Calculations on GeHf3O8 in No. 10 with PW91 (remark: doubtful: it includes the strain energy of another functional's geometry) yield an energy relative to the Pmmm order of 0.838 meV/atom.